an optimally tuned hybrid with spin-orbit coupling predicts that Cu2HgS3SeSi (Cm, #8) has a computed bandgap of 1.57 eV.
HSE gives NaBi5Ta4O18 (Cm) a computed bandgap of 4.10 eV.